Calculated properties

Q: What does HISS give for CdInAsS(11-20) [R3m, no. 160] (12.7 Å thick film)?
A: The ionisation energy is 6.0 eV.